DFT results

## Na2CdCl4 (Cmmm)
DFT-r2SCAN results
remark: without LO-TO splitting
maximum zone-center phonon frequency (no LO-TO splitting): 220 cm^-1

## KGaH2 (Cmcm)
PET-OMAD-S (machine-learned potential) results
remark: without LO-TO splitting
maximum zone-center phonon frequency (no LO-TO splitting): 1589 cm^-1

## RbReCl6 (R-3), -0.5% biaxial strain in the (10-10) plane
DFT-r2SCAN results
remark: without LO-TO splitting
maximum zone-center phonon frequency (no LO-TO splitting): 373 cm^-1

## CdHgS2 (I-42d)
DFT-r2SCAN results
remark: without LO-TO splitting
maximum zone-center phonon frequency (no LO-TO splitting): 282 cm^-1

## K2Cu2SSe (Amm2)
DFT-r2SCAN results
remark: without LO-TO splitting
maximum zone-center phonon frequency (no LO-TO splitting): 409 cm^-1

## KTlAgTaSe4 (I222)
r2SCAN+D3(BJ)-ATM results
remark: without LO-TO splitting
maximum zone-center phonon frequency (no LO-TO splitting): 269 cm^-1

## Sr2PdSn3 (Cm)
DFT-PBEsol results
remark: without LO-TO splitting
maximum zone-center phonon frequency (no LO-TO splitting): 153 cm^-1

## Cr3C (Immm)
HSEsol results
remark: without LO-TO splitting
maximum zone-center phonon frequency (no LO-TO splitting): 759 cm^-1

## Mg2BrI3 (Pm)
r2SCAN+D3(BJ) results
remark: without LO-TO splitting
maximum zone-center phonon frequency (no LO-TO splitting): 273 cm^-1

## BaYF5 (P4/mmm), -1.5% biaxial strain in the (001) plane
r2SCAN+D3(BJ) results
remark: without LO-TO splitting
maximum zone-center phonon frequency (no LO-TO splitting): 441 cm^-1

## Cu2InGaSe4 (I-4), +1% uniaxial strain along [110]
DFT-PBEsol results
remark: without LO-TO splitting
maximum zone-center phonon frequency (no LO-TO splitting): 231 cm^-1

## MnIrRhSn (Pmmm), on the lattice of MnCoIrSn
MACE-MPA-0 (machine-learned potential) results
remark: without LO-TO splitting
maximum zone-center phonon frequency (no LO-TO splitting): 260 cm^-1

## YNiHgGe2 (I-4m2), on the lattice of YNiHgSi2
DFT (LDA) results
remark: without LO-TO splitting
maximum zone-center phonon frequency (no LO-TO splitting): 328 cm^-1

## Cu2HgSnTe4 (I-42m)
DFT-PBEsol results
remark: without LO-TO splitting
maximum zone-center phonon frequency (no LO-TO splitting): 185 cm^-1

## Sr2CdBi2 (Cmc21)
DFT-PBEsol results
remark: without LO-TO splitting
maximum zone-center phonon frequency (no LO-TO splitting): 146 cm^-1

## BaSr2La (P4/mmm)
DFT-PBEsol results
remark: without LO-TO splitting
maximum zone-center phonon frequency (no LO-TO splitting): 106 cm^-1

## CsTlHfF6 (P312)
DFT-PBEsol results
remark: without LO-TO splitting
maximum zone-center phonon frequency (no LO-TO splitting): 565 cm^-1

## Rb2AsAgCl6 (Fm-3m)
DFT-HSE06 results
remark: without LO-TO splitting
maximum zone-center phonon frequency (no LO-TO splitting): 281 cm^-1

## Li2HfI6 (P-31m)
PET-OMAD-S+D3(BJ) (machine-learned potential) results
remark: without LO-TO splitting
maximum zone-center phonon frequency (no LO-TO splitting): 276 cm^-1

## CaBiS2Br (C2/m), +3% biaxial strain in the (010) plane, other dimensions held
DFT-r2SCAN results
remark: without LO-TO splitting
maximum zone-center phonon frequency (no LO-TO splitting): 301 cm^-1

## AuCd-type MoPt, +1% uniaxial strain along [001]
DFT-r2SCAN results
remark: without LO-TO splitting
maximum zone-center phonon frequency (no LO-TO splitting): 217 cm^-1

## Ga3AlP2Sb2 (P3m1), +1% uniaxial strain along [11-20]
DFT-r2SCAN results
remark: without LO-TO splitting
maximum zone-center phonon frequency (no LO-TO splitting): 427 cm^-1

## NbTi5C6 (P-3m1), +1.5% uniaxial strain along [0001]
PET-MAD-S 1.6 (machine-learned potential) results
remark: without LO-TO splitting
maximum zone-center phonon frequency (no LO-TO splitting): 695 cm^-1

## MgGdPtGe2 (I-4m2)
DFT-r2SCAN results
remark: without LO-TO splitting
maximum zone-center phonon frequency (no LO-TO splitting): 313 cm^-1